{"formula": "hydroxylated α-cristobalite SiO2(101) (single silanols, 4.9 OH/nm²)", "case": "reaction O-BF2* + H2O → O-BF(OH)* + HF (co-reactant's ligand exchange; following O-H* + BF3 → O-BF2* + HF; the grafted B is bonded to one O of the surface), lateral cell size 1.63 nm²", "xc": "HSE06-D3(BJ)//r²SCAN+rVV10", "computed gap of the thin slab with its surface states (before the step) [eV]": 7.82, "highest occupied level of the slab (before the step, relative to vacuum) [eV]": -9.31, "lowest unoccupied level of the slab (before the step, relative to vacuum) [eV]": -1.49, "computed gap of the thin slab with its surface states (at the transition state) [eV]": 7.70, "computed gap of the thin slab with its surface states (after the step, with any gaseous product gone) [eV]": 7.65, "highest occupied level of the slab (after the step, with any gaseous product gone, relative to vacuum) [eV]": -8.85}